nickel(III) sulfide (R-3, rhombohedral) / r²SCAN / density: 4.658 g/cm³ / mean distance to the nearest neighbour: 2.283 Å / lattice constant a: 5.815 Å / mean distance from the S site to its 4 nearest neighbours: 2.297 Å